Simulation summary

DFT-PBEsol gives CsRb2Ag3As2 [R-3m] a ΔHf of -0.3 eV per atom.

r2SCAN+rVV10 predicts that InCoGaF6 [C2] has a ΔHf of -2.4 eV per atom.